Calculations on VNb₂O₇ [Cm, monoclinic] with PBE+U yield an energy of formation of -2.86 eV per atom.